According to PET-MAD-S 1.6 (machine-learned potential), ordered Ga0.5Al0.5Sb (P3m1) has a volume of 29.2 Å³ per atom.